A surface O atom (bonded to H and Zn; accepting 2 H bonds from O; 0.6 Å above the adsorbate-free surface's top heavy atom) beside intact adsorbed HCOOH on ZnO(0001) (wurtzite, hydroxylated, 5.6 bridging OH/nm²) (0.92 nm⁻² coverage) was studied in r2SCAN ΔSCF on r2SCAN+rVV10 geometries (remark: the slab has an unscreened polarization field; the slab's own field lowers the top's lines by roughly 0.2 eV against the substrate's; at best metastable, as a reacted form is lower; a bond of the surface opens), where its core-level O 1s binding energy (from the vacuum level of the adsorbate-free surface, calibrated to one measured line) equals 534.69 eV, its core-level O 1s binding-energy shift (relative to the substrate's own line) equals 1.41 eV and its initial-state part of the O 1s shift (relative to the substrate's own line) equals 0.08 eV.

A surface O atom (bonded to 2 Al; accepting an H bond from F, accepting an H bond from O; level with the adsorbate-free surface's top heavy atom) beside reacted atomic F (turned into HF (with H from the slab, with no bond to the surface)) on hydroxylated α-Al2O3(0001), with 15.3 bridging OH per nm² (coverage 0.73 per nm²) was studied in r2SCAN ΔSCF on r2SCAN+rVV10 geometries (remark: its lab check passed, but had no case like this; other products may be lower; less sure, as electrons probably drifted into a level that the hole pulls down; about the mean of a spin-split line), where its core-level O 1s binding energy (from the vacuum level of the adsorbate-free surface, calibrated to one measured line) equals 533.22 eV, its core-level O 1s binding-energy shift (relative to the substrate's own line) equals -1.02 eV and its final-state (screening) part of the O 1s shift (relative to the substrate's own line) equals -2.84 eV.

A surface O atom (bonded to Si, and to Ga of the adsorbate; 0.3 Å below the adsorbate-free surface's top heavy atom) beside the adsorbed product of the step O-GaMe2* + O3 → O-GaMe(OOOMe)* (earlier: GaMe3 binds at O-H and loses Me as CH4) on OH-terminated α-cristobalite SiO2(101) bearing 4.9 single Si–OH groups per square nanometer (0.61 nm⁻² coverage) was studied in PBEsol ΔSCF on r2SCAN+rVV10 geometries (remark: its lab check passed, but had no case like this; the product may have lower forms), where its core-level O 1s binding energy (from the vacuum level of the adsorbate-free surface, calibrated to one measured line) equals 536.66 eV and its core-level O 1s binding-energy shift (relative to the substrate's own line) equals -1.29 eV.

Within r2SCAN ΔSCF on r2SCAN+rVV10 geometries, a surface O atom (bonded to 2 Hf; accepting an H bond from N; 0.7 Å below the adsorbate-free surface's top heavy atom) beside reacted Ta(NtBu)(NEt2)3 (turned into C16H40N4Ta (with H from the slab, on O)) on (-111)-oriented monoclinic HfO2 after surface hydroxylation (2.3 × 10¹⁴ terminal and 2.3 × 10¹⁴ bridging OH groups/cm²) (0.57 nm⁻² coverage) (remark: its lab check passed, but had no case like this; other products may be lower) is found to have a core-level O 1s binding energy (from the vacuum level of the adsorbate-free surface, calibrated to one measured line) of 534.07 eV, a core-level O 1s binding-energy shift (relative to the substrate's own line) of -1.13 eV, an initial-state part of the O 1s shift (relative to the substrate's own line) of -1.10 eV and a final-state (screening) part of the O 1s shift (relative to the substrate's own line) of -0.03 eV.

Within r2SCAN ΔSCF on r2SCAN+rVV10 geometries, a surface O atom (bonded to H and Zr, and to Si of the adsorbate; 0.4 Å above the adsorbate-free surface's top heavy atom) beside intact adsorbed SiF4 on hydroxylated (-111) surface of monoclinic ZrO2 with 4.5 bridging OH groups per nm² (0.75 nm⁻² coverage) (remark: its lab check passed, but had no case like this; a bond of the surface opens) is found to have a core-level O 1s binding energy (from the vacuum level of the adsorbate-free surface, calibrated to one measured line) of 537.30 eV, a core-level O 1s binding-energy shift (relative to the substrate's own line) of 2.64 eV, an initial-state part of the O 1s shift (relative to the substrate's own line) of 0.99 eV and a final-state (screening) part of the O 1s shift (relative to the substrate's own line) of 1.65 eV.

An O atom (in O3Ru; bonded to Ru) of the adsorbed product of the step RuO4 → RuO3* + O* on pristine iridium (111) substrate (0.98 nm⁻² coverage) was studied in r2SCAN ΔSCF on r2SCAN+rVV10 geometries (remark: its lab check passed, but had no case like this; the product may have lower forms), where its core-level O 1s binding energy (from the Fermi level, calibrated to one measured line) equals 529.28 eV.